Ga₂Si₂O₇ (space group P1̄) / HSE06 / total magnetic moment per atom 0.0 μ_B/atom
Sc2PdAl (space group P4/mmm) / r²SCAN / total magnetic moment per atom 0.0 μ_B/atom